First-principles data

We ran ωB97M-V/SMD//B3LYP-D4 on H2SO5(aq) oxidation of the Si–C bond of the SiC or SiCO cluster model SiF3–CH2SiH3 (1 mol dm⁻³ preassociated etchant, 3 further water molecules treated explicitly, oxidation in more than one elementary step) (remark: this method missed its lab check; probably too high, as this functional overestimates saddles with a long O-O bond) and found that its Gibbs energy of the second transition state relative to the separated reactants, C–O forms, Si–C breaks, O–O breaks and H transfer, 25 °C is 148.5 kJ mol⁻¹.
We ran PBE0-D3(BJ)/SMD//B3LYP-D4 on the rupture of the Si–N linkage upon H2F3⁻ attack on Si(NH2)F2–N(SiH3)2 (a molecular model of silicon nitride) in aqueous media (with 3 extra explicit water molecules and 1 M etchant, via an associative route) (remark: this method missed its lab check; in ωB97M-V/SMD it lies below a neighboring minimum, so is no barrier from that side) and found that its TS2 free energy vs. free reactants (2 H transfers, 25 °C) is -3.6 kJ mol⁻¹.
We ran DLPNO-CCSD(T)/CBS//B3LYP-D4 plus ωB97M-V/SMD solvation on the Ga-As bond-breaking step in wet etching of GaAs (modeled by the Ga(OH)2(H2O)-AsH2 cluster) by liquid water (no additional explicit H2O molecules, 1 mol/L etchant, hydrolytic route) (remark: this method missed its lab check; includes the metal's uptake of water; the metal may hold too few waters) and found that its Gibbs free energy change ΔG on going from the separated reactants to the second TS (Ga–As scission) at 25 °C is 37.6 kJ mol⁻¹.
We ran r2SCAN-D4/SMD//B3LYP-D4 on the Ge(OH)3-OSiH3 + OH⁻ reaction (aqueous, Ge-O cleavage, SiGe oxide cluster model) (with 6 extra explicit water molecules and 1 M etchant, via an associative route) (remark: this method missed its lab check; in ωB97M-V/SMD it lies below a neighboring minimum, so is no barrier from that side) and found that its G_rel of the 2nd TS (H transfer, 25 °C, reference: reactants at infinite separation) is -6.1 kJ mol⁻¹.